Calculated properties

BaGd2NiO5 [Immm] | r²SCAN+U | D<sub>calc</sub> 7.73 g/cm3 | decomposition energy ΔE<sub>d</sub> (compound minus competing phases) -1 meV per atom
GaAlP2 [P-4m2] | HSE06 with spin-orbit coupling where it matters, averaged at 300 K, over all directions | average hole effective mass (HSE06) 0.59 m₀
Lu17PtAl6O36 [P1] | DFT-r2SCAN | mean atomic volume 12.3 A^3/atom
Hf5Si3N [P63/mcm] | r²SCAN+rVV10 | elongation of the Wulff shape 1 | equilibrium morphology flatness 1.1 | proportion of the equilibrium particle surface occupied by the dominant facet type 45 % | weighted surface energy of the Wulff shape 2.394 J/m^2 | formation energy of a 5-nanometer particle -0.840 eV/atom | equilibrium morphology sphericity 0.96